Computed values

Q: What does hybrid DFT (HSE06) give for the aluminum tin sulfide Al₄SnS₇ in Pc?
A: The computed smallest valence-to-conduction band separation at the same k-point is 3.88 eV, the computed band gap including spin-orbit coupling is 3.65 eV and the computed E_g^dir (with SOC) is 3.85 eV.